DFT results

Task: estimate the PBEsol result for V3CrAl5 (Imm2) (remark: doubtful: the cell and its end members may not have kept one structure).
Answer: ΔH_mix relative to V4Al5 (I4/mmm) and Cr4Al5 (I4/mmm) 8.473 meV atom⁻¹